First-principles data

When PdZn₂ (space group P-3m1) is calculated with PET-OMat-S (machine-learned potential), the E_f is -0.28 eV per atom.

We ran r²SCAN on Fe₂MnPd (space group Cmmm) (remark: not the ground state; doubtful) and found that its volume is 13.7 Å³ per atom.